Within r²SCAN+rVV10, LiAcCl4 in I41/a is found to have a CBM effective mass of 9.50 m_0.
Within r²SCAN+rVV10, KNpCl6 in R-3, No. 148 is found to have a CBM effective mass of 9.20 m_0.
CaBiVO5 in Pbca, No. 61 was studied in r2SCAN meta-GGA, where its CBM effective mass equals 7.50 m_0.
Within r2SCAN meta-GGA, NbSbO4 in Pna2_1, No. 33 is found to have a CBM effective mass of 4.40 m_0.
Within r²SCAN+rVV10, Sr5As4 in Cmce, No. 64 is found to have a CBM effective mass of 0.99 m_0.
Ti2NiPdSn2 in Pm, No. 6 was studied in r2SCAN meta-GGA, where its CBM effective mass equals 0.96 m_0.
Within r2SCAN meta-GGA, NaNpTiO6 in P-31c, No. 163 is found to have a CBM effective mass of 41.00 m_0.
Cs3KHg2F8 in P-3m1 was studied in r2SCAN meta-GGA, where its CBM effective mass equals 0.84 m_0.
MgMoTeO6 in P21212 was studied in r²SCAN+rVV10, where its CBM effective mass equals 1.80 m_0.
Mg3ZrTi2N6 in C2/m, No. 12 was studied in r2SCAN meta-GGA, where its CBM effective mass equals 0.47 m_0.
La3MnInS7 in P6_3, No. 173 was studied in r2SCAN meta-GGA, where its CBM effective mass equals 4.90 m_0.
Within r2SCAN meta-GGA, PbC4NH5S2 in P-1, No. 2 is found to have a CBM effective mass of 1.30 m_0.